C12H8Cl3NO2S in P-1; r2SCAN + spin-orbit coupling; r2SCAN gap with the coupling: 3.96 eV
GaScLi2Br6 in R3; r2SCAN+rVV10; mean Bader charge (Li): 0.91 e; mean Bader charge (Sc): 1.92 e; mean Bader charge (Ga): 0.69 e; mean Bader charge (Br): -0.74 e
InPtLa in Pnma; r²SCAN; electrons per atom (filled shells, In 5s): 1.2; band centre from the Fermi level (filled shells, In 5s): -5.89 eV; electrons per atom (filled shells, In 5p): 2.0; band centre from the Fermi level (filled shells, In 5p): -2.71 eV
Tutton salt Tl2Zn(SeO4)2·6H2O; r²SCAN; mean Bader charge (Tl): 0.85 e; mean Bader charge (Zn): 1.45 e; mean Bader charge (H): 0.64 e; mean Bader charge (Se): 2.94 e; mean Bader charge (O): -1.19 e
C10H10CuN2O6P2 in P-1; r2SCAN+rVV10 shifted to the HSE06 gap; onset of direct absorption at 1 per μm: 5.73 eV; calculated onset above band gap: 1.42 eV; onset of direct absorption at 10 per μm: 6.58 eV; direct absorption at 589 nm: 0.00 per μm; efficiency of an ideal solar cell 0.5 μm thick by direct absorption: 0.0 %
Ca7TiN6 in Ibam; r2SCAN shifted to the HSE06 gap; calculated onset above band gap: 0.50 eV; onset of direct absorption at 10 per μm: 3.30 eV; direct absorption at 589 nm: 0.00 per μm; efficiency of an ideal solar cell 0.5 μm thick by direct absorption: 7.3 %
BiYO2Se in P21/m; r²SCAN; electrons per atom (filled shells, Y 4d): 1.3; band centre from the valence band top (filled shells, Y 4d): -3.29 eV; electrons per atom (filled shells, Bi 6s): 1.8; band centre from the valence band top (filled shells, Bi 6s): -9.14 eV; electrons per atom (filled shells, Bi 6p): 1.5; band centre from the valence band top (filled shells, Bi 6p): -4.18 eV
ordered Zr0.5Ti1.5CSb in P3m1; r²SCAN (remark: metallic, and in good metals electrons carry most of the heat); bulk over shear modulus: 2.79; longitudinal sound speed: 5.66 km/s; transverse sound speed: 2.79 km/s; mean sound speed: 3.13 km/s; Debye temperature: 373 K; minimum lattice thermal conductivity: 1.0 W/(m K)
Pd3Bi in P63/mmc; r²SCAN; formation energy: -0.21 eV per atom
Ti4CSb2 in Pbam; r²SCAN; permittivity at 633 nm (ε1): 3.5; permittivity at 633 nm (ε2): 17
Sc5Ir6Sn in Immm; r²SCAN; field gradient Vzz (Sn): 1.12 ×10²¹ V/m²; field gradient's asymmetry (Sn): 0.33
GaPt8Ca3 in R3m; r²SCAN; unscreened plasma energy of free electrons: 3.83 eV; least unscreened plasma energy over polarisations: 3.64 eV; sunlight absorbed by an opaque piece: 40 %; daylight through a 10 nm film: 21 %; width of hyperbolic range: 0.00 eV; mean interband ε2 from 800 to 2500 nm: 36